Simulation summary

amorphous 1:1:2 indium-gallium-zinc oxide, H on metal at an O vacancy holding one H (charge -1; with two electrons trapped on metals) by LAK on r2SCAN geometries (remark: such values missed their lab check, which had only other elements; a learned potential made the glass; most sites may ionize in a larger cell; some sites include a lasting rearrangement of the glass; most sites are probably less stable than at charge +1) -> mean abs(C_Q) of ²H over 7 sites coordinated by 2 Zn 0.054 MHz
otherwise bare Si(001)-(2×1) with one Ge atom immediately beneath the site, reaction SiH3* → SiH2* + H* (decomposition of an adsorbed fragment; the group's H moves to a surface Si atom that is three or more bonds from its site) at the two atoms of one dimer (Si-SiH3 and Si-H), 2.36 nm² supercell by r2SCAN+rVV10 (remark: a bare dimer is flat rather than buckled in some state; a structure isn't fully relaxed) -> TS distance between the H and Si atoms that become bonded 1.67 angstrom, transition-state interatomic distance of the Si–H bond broken in the reaction 1.99 angstrom, lower bound on the TS imaginary frequency 869 cm^-1
sulfur replacing one molybdenum atom 0.1 Å below the tetragonal MoSi<sub>2</sub>(110) surface terminated by molybdenum and silicon, S moves off-site on relaxation by BEEF-vdW on rescaled rev-vdW-DF2 geometries (remark: the same calculation in rev-vdW-DF2 missed its lab check on pure metals; metastable, as the impurity lies over 1 eV lower away from the site) -> S_Mo defect formation energy with chemical potentials from gas-phase H<sub>2</sub>S minus H<sub>2</sub> for S and the elemental solid for Mo 0.48 eV, solute segregation energy (zero at the corresponding site 4.6 Å deep, negative where this site is more stable) -4.64 eV
Ga<sub>2</sub>O<sub>3</sub> in the amorphous phase, O atom (bonded to 3 Ga; 3.94 Å from the defect) at interstitial H (charge -1; as a hydroxyl; nearest metals Ga at 2.5 Å, Ga at 2.6 Å, Ga at 3.1 Å, Ga at 3.1 Å and Ga at 3.2 Å) by r2SCAN (remark: not checked against measurements; a learned potential made the glass; metals trap two of the electrons; includes a lasting rearrangement of the glass; without the cell's charged background, about 0.2 eV higher per unit of positive charge; with the core hole its sign may differ) -> initial-state O 1s binding energy relative to the average for oxygen in the defect-free film 0.53 eV, initial-state O 1s core-level binding energy shift relative to the same atom in the defect-free structure 0.04 eV
Cl-covered Si(100)-p(2×1) with all dimers doubly occupied (one Cl per dimer Si), F atom (in F2Si; bonded to Si; one of 2 alike) of reacted SiF2 (turned into ClF2Si (with Cl from the slab, on Si)), adsorption density 0.85 nm⁻² by PBEsol ΔSCF on r2SCAN+rVV10 geometries (remark: not checked against measurements; other products may be lower) -> F 1s BE shift (reference: F attached to Si in SiF<sub>2</sub> vapor) -1.59 eV
Ta in Im-3m, S at a vacancy trap site, S coordination: 5 Ta, incl. E<sub>f</sub>(vacancy), S source: H<sub>2</sub>S, H<sub>2</sub> released by r2SCAN+rVV10 on rescaled r2SCAN geometries (remark: not checked against measurements) -> solution energy without ZPE correction 0.12 eV, solution energy including r2SCAN zero-point energy 0.03 eV
Mg<sub>3</sub>CdTe<sub>4</sub> in P-43m, Mg-site Pb, chemically ordered alloy by G0W0 from r2SCAN + r2SCAN+rVV10 relaxation energies (remark: spin-orbit coupling matters here, and is left out; the host's gap may be too narrow; not converged with the cell's size; not checked against measurements) -> (+/0) thermodynamic transition level above the valence band edge 1.05 eV
W(110) with a single adatom, reaction W(CO)3* + CO(g) → W(CO)4* at the added W atom (originally bonded to 4 W), 1.77 nm² supercell by r2SCAN+rVV10 (remark: not checked against measurements; a state may be metastable) -> reaction energy for uptake of the ligand -1.72 eV
reaction Ru(C2H5)Cp(CO)2(g) + 14 H2O(g) → Ru(s) + 7 CO2(g) + 2 CO(g) + 19 H2(g) by ωB97M(2) with measured sublimation enthalpies (remark: the same calculation in ωB97M-V missed its lab check) -> heat of reaction at 298 K (ΔH) 6.79 eV
monoclinic As<sub>2</sub>Se<sub>3</sub> in P2<sub>1</sub>/c, As-site Co, site 4e (3 × Se, mean bond length 2.42 Å) by DD-RSH-CAM (remark: a further charge may be stable; this method missed its lab check) -> max. stable charge state q 2 e, lowest stable charge state -1 e
Cl<sub>2</sub> adsorption complex on clean Cu(100), coverage 0.99 per nm², reacted: split into 2 × Cl (on Cu), 1 Cl-Cl bond opened by r2SCAN+rVV10 -> shortest adsorbate–surface Cl–Cu distance 2.44 angstrom
homogeneous gas-phase protolytic reaction between WOF<sub>4</sub> and PH<sub>3</sub> producing WO(PH<sub>2</sub>)F<sub>3</sub> and HF by PBE0-D3(BJ)//ωB97X-D3(BJ) (remark: the same calculation in ωB97M-V missed its lab check on activation energies) -> enthalpy of the singlet transition state relative to the separated reactants at 298 K 100.4 kJ mol⁻¹
amorphous In-Ga-Zn oxide (In:Ga:Zn = 2:1:3), O atom (bonded to 1 In, 1 Ga and 2 Zn at 1.88 to 2.20 Å), defect-free, quenched sample 4 by LAK on r2SCAN geometries (remark: such values missed their lab check; a learned potential made the glass) -> oxygen-17 quadrupolar coupling C_Q -2.88 MHz
GaN, antisite N on the Ga sublattice, charge -2, spin 1, about C1 symmetry, nucleus: Ga with 4 N at 1.91 to 1.95 Å, 4.51 Å from the atom with the most spin by DD-PBE0 on HSE06 geometries (remark: the state is in doubt; the ground state is unsure) -> ⁶⁹Ga nuclear quadrupole coupling eQV_zz/h 8.16 MHz, Voronoi atomic spin population ρ 0.003 electrons
solid Cr(C6H6FN)(CO)3 (C6H6FN has SMILES Nc1ccc(F)cc1), molecular crystal, SG Pnma, 4 f.u./primitive cell by r2SCAN+rVV10//rev-vdW-DF2 (remark: the same calculation in rev-vdW-DF2 missed its lab check on differences between like compounds) -> electronic sublimation energy (no vibrational corrections) 138.7 kJ mol⁻¹, ΔH<sub>sub</sub>(298 K) 132.1 kJ mol⁻¹
SiH<sub>2</sub>I<sub>2</sub>* → SiHI<sub>2</sub>* + H* on CoSi<sub>2</sub>(111), Si-terminated, 1.3 iPr-amd nm⁻² precoverage, 1.49 nm² cell, iPr-amd: N,N'-diisopropylacetamidinate by rev-vdW-DF2 (remark: this method missed its lab check on clean surfaces' barriers; the barrier may be too low, as DFT didn't follow the whole path) -> E<sub>TS</sub> − E<sub>IS</sub>, with the adsorbed reactant as initial state 0.53 eV, E<sub>TS</sub> − E(separately adsorbed products) 1.45 eV, transition-state energy referenced to the vapour-phase reactant -0.01 eV